monoclinic HfO$_{2}$, (N$_\text{O}$–Sr$_\text{Hf}$) defect complex, charge +2, spin 1/2, on the O site with 3 Hf at a mean 2.08 Å, about C1 symmetry, nucleus: Hf with 7 O at 2.05 to 2.25 Å and 1 N at 2.91 Å, 2.91 Å from the atom with the most spin
functional: HSE06
remark: the isotropic part lacks core polarization
¹⁷⁷Hf Fermi contact hyperfine interaction: 20.4 MHz
axial part (A∥ − A$_{iso}$)/2 of the ¹⁷⁷Hf hyperfine tensor: 1.53 MHz